Crystal & Space group & Case & Theory & Remark & Result \\
\hline
CaLa2Mg & P4/mmm & - & WC & - & volume 33.8 Å³ per atom \\
Pd-Ni-Sn compound Pd$_{2}$NiSn & P4/mmm & - & hybrid DFT (HSE06) & doubtful: it includes the strain energy of another functional's geometry & formation energy -0.47 eV per atom \\
Ta$_{2}$Ti$_{2}$VN$_{5}$ (tantalum titanium vanadium nitride) & P$\bar{6}$m2 & - & DFT (r2SCAN) & - & volume 9.9 Å³ per atom \\
Sn$_{5}$Ge$_{2}$Si$_{3}$ & R3m & pressure: 1 GPa & DFT (r2SCAN) & - & lowest optical phonon at the zone centre (negative if imaginary) 30.44 cm⁻¹ \\
ScCdInO$_{4}$ (scandium cadmium indium oxide) & R3m & - & DFT-PBEsol & without LO-TO splitting & highest zone-center phonon 577 cm⁻¹ \\
Ti2V3CN4 & P-6m2 & on the lattice of Ti2Nb3CN4 & hybrid DFT (HSE06) & - & magnetic moment 0.14 μB per atom \\
Mg-Sc-Ir-Rh compound MgScIrRh & F$\bar{4}$3m & - & SevenNet-l3i5 (machine-learned potential) & without LO-TO splitting & highest zone-center phonon 265 cm⁻¹ \\
CsKS (cesium potassium sulfide) & F$\bar{4}$3m & - & hybrid DFT (HSE06) & - & calculated band gap 2.92 eV \\
LiBSe$_{2}$ & I$\bar{4}$2d & pressure: 1.5 GPa & DFT (r2SCAN) & - & change in volume -2.412 % \\
CsKNb$_{2}$O$_{6}$ (cesium potassium niobium oxide) & R3m & - & DFT-PBEsol & - & electron effective mass 1.17 electron masses \\
LaYSbSe & P2/m & - & hybrid DFT (HSE06) & - & volume 29.2 Å³ per atom \\
ScAlN2 & P-4m2 & -1% biaxial strain in the (001) plane & WC & - & calculated band gap 2.10 eV \\
HfTaN (hafnium tantalum nitride) & P4/nmm & - & BEEF-vdW & - & calculated band gap 0.00 eV \\
Y-Rh compound Y$_{2}$Rh & R$\bar{3}$m & keeping the La$_{2}$Rh lattice & DFT-PBEsol & - & mean distance to the nearest neighbour 2.789 Å; mean distance from the Y site to its 3 nearest neighbours 2.789 Å \\
K$_{2}$HgTe$_{2}$ (potassium mercury telluride) & I4/mmm & - & HSEsol & - & calculated band gap 2.10 eV \\
Hf$_{2}$Ta$_{2}$CN & Cmmm & - & optB88-vdW & - & density of states within about 0.2 eV of the Fermi level 0.428 states/eV per atom \\